Computed values

PBE run on Cu3AsP2Cl2 (space group Fmm2) finished: formation energy = -0.10 eV per atom